DFT results

DFT-r2SCAN run on cubic TaCr2 (Fd-3m, #227) finished: distance between nearest chromium atoms = 2.44 angstrom, Ta–Cr nearest-neighbor distance = 2.86 angstrom
DFT-r2SCAN run on hexagonal BaIr2In9 (P6/mmm, #191) finished: bulk modulus K = 69 GPa
r2SCAN+rVV10 run on TlInP2Se6 (P-1) finished: mh* at 7° from [111] = 0.78 m_0, hole band mass in a direction inclined at 19° to [100] = 1.9 m_0, mh* (30° from b) = 6.0 m_0
DFT-HSE06 run on monoclinic Ca3MgU2N6 (C2/m, #12) finished: calculated direct band gap = 2.30 eV
DFT-r2SCAN run on tetragonal Ni6SnTeSe (I4mm, #107) finished: bulk modulus K = 129 GPa
DFT-r2SCAN run on monoclinic LaMg9Zn3 (C2/m, #12) finished: Drude plasma energy ħΩ_p = 4.33 eV, √⟨v_F²⟩ = 6.88 ×10⁵ m/s, bulk resistivity × electron mean free path = 19.6 ×10⁻¹⁶ Ω m², minimum plasma frequency = 3.55 eV, ħω_p (max) = 5.48 eV, ρλ product along the best axis = 13.3 ×10⁻¹⁶ Ω m²
DFT-r2SCAN run on orthorhombic Gd3AlS6 (Cmc2_1, #36) finished: total magnetic moment per atom = 0.00 Bohr magnetons per atom
r2SCAN+U run on monoclinic Y2NiPdO6 (C2/m, #12) finished: average QTAIM charge of Y = 2.24 e, average QTAIM charge of Ni = 1.35 e, average QTAIM charge of Pd = 1.44 e, average QTAIM charge of O = -1.21 e
DFT-r2SCAN run on orthorhombic Hf6MnFe5 (Immm, #71), 57Fe Mössbauer effect finished: mean IS (rel. to alpha-iron) = -0.15 mm/s
DFT-r2SCAN run on tetragonal Sc4Co3Al16 (P4/mmm, #123) finished: ratio of absorption cross-section to particle volume for a small sphere suspended in water at wavelengths of 400 to 700 nm = 12 μm²/μm³, ratio of absorption cross-section to particle volume for a small sphere suspended in water at wavelengths of 700 to 1350 nm = 4.4 μm²/μm³
DFT-r2SCAN run on SmBi2O4Br (P4/mmm) finished: mn* parallel to the (001) plane = 0.22 m_0, me* along c = 0.52 m_0
r2SCAN+rVV10 run on monoclinic ordered CsSe0.5S0.5 (P2_1/c, #14) finished: ΔE(VB1–VB2) = 0.00 eV
DFT-r2SCAN run on CrIr3 (Pm-3m) finished: number of 3d electrons per chromium atom in filled states = 5.0, barycentre of the filled part of the Cr 3d band referenced to the Fermi energy = -2.45 eV, number of 5d electrons per iridium atom in filled states = 7.8, barycentre of the filled part of the Ir 5d band referenced to the Fermi energy = -3.73 eV
DFT-r2SCAN run on orthorhombic Sc6MgRu5 (Immm, #71) finished: wavelength of the reflectance dip = 430 nm, dip reflectance = 41 %
r2SCAN+U run on Ca2TaVO6 (P-1) finished: Néel temperature = 44 K, magnetic transition temperature (MFA) = 61 K, Weiss temperature = -70 K, total magnon bandwidth W_mag = 18 meV, largest spin-wave velocity = 9.6 km s⁻¹, magnon velocity (minimum) = 4.2 km s⁻¹
r2SCAN+rVV10 shifted to the HSE06 gap run on triclinic C26H36MnN2O14 (P-1, #2) finished: refractive index for 589 nm light polarised at an angle of 11° to the a-axis = 1.48, index of refraction at 43° to the b-axis for a wavelength of 589 nm = 1.75, RI at 589 nm (47° from the c axis) = 1.82
DFT-r2SCAN run on FeNi (C2/m) finished: 3d-projected local density of states at the Fermi level per eV per iron atom = 0.65, 3d-projected local density of states at the Fermi level per eV per nickel atom = 0.58
DFT-r2SCAN run on tetragonal Rh2NiSn (I4/mmm, #139) finished: density ρ = 11 g/cm³
r2SCAN+rVV10 run on monoclinic K3PaU2As6 (C2/m, #12) finished: a-axis hole effective mass = 1.6 m_0, hole effective mass along the b axis = 1.7 m_0, mh* (⊥ ab plane) = 22 m_0
DFT-r2SCAN run on CsNaNpF6 (P-31c) finished: spontaneous magnetization = 0.17 T
r2SCAN+rVV10 run on monoclinic K2Tl3Cl5 (C2/m, #12) finished: hole effective mass perpendicular to the bc plane = 2.1 m_0, hole effective mass along the c axis = 5.6 m_0, hole effective mass along the b axis = 8.4 m_0
DFT-r2SCAN run on ZrAuZn (P63/mmc) finished: absorptive part of the interband relative permittivity at 0.5 eV = 43, absorptive part of the interband relative permittivity at 0.75 eV = 32, absorptive part of the interband relative permittivity at 1 eV = 32, absorptive part of the interband relative permittivity at 1.25 eV = 32, absorptive part of the interband relative permittivity at 1.5 eV = 28, absorptive part of the interband relative permittivity at 2 eV = 24
DFT-HSE06 run on tetragonal ZnGaAlSe4 (I-4, #82) finished: calculated direct band gap = 2.75 eV, calculated band gap with SOC = 2.60 eV, calculated SOC-corrected minimum direct gap = 2.60 eV
DFT-r2SCAN run on Au2PdIn (P4/mmm) (remark: metallic, and in good metals electrons carry most of the heat) finished: electron thermal conductivity ke at 300 K (WF law) = 55 W m-1 K-1, K/μ = 6.48, speed of sound (longitudinal) = 3.43 km s⁻¹, shear sound velocity = 1.23 km s⁻¹, average acoustic velocity = 1.39 km s⁻¹, Debye temp. = 160 K, glass limit of κ_lat = 0.49 W m-1 K-1